First-principles data

[MS1] YCuS2 (space group P3m1), (11-20) surface, 5.8 Å film (remark: doubtful: it includes the strain energy of another functional's geometry): surface energy = 0.69 J/m2
[MACE-MPA-0 (machine-learned potential)] MnPt₆Zn₅ (space group Cmmm, no. 65), (0 1 0) facet, 12.0 Å thin film (remark: not the ground state): surface energy = 1.39 J/m2